First-principles data

r²SCAN molecular dynamics gives one impact of a neutral 25 eV Ar atom on (0001) face of β-Si3N4 carrying 6.0 NH2 and 6.0 NH groups per nm², with 5.3 HCl per nm² added (normal incidence, aimed 0.1 Å from the highest Si atom, on a line passing 1.22 Å from an H 4.1 Å above the top and 0.33 Å from an H 3.1 Å above the top, slab at 0 K) (remark: the total energy wasn't well conserved; one trajectory, not a mean) a max. recoil energy (target Si atoms) of 0.38 eV, a max. recoil energy (target N atoms) of 10.29 eV, a max. recoil energy (target H atoms) of 2.24 eV and a max. recoil energy (target Cl atoms) of 3.49 eV.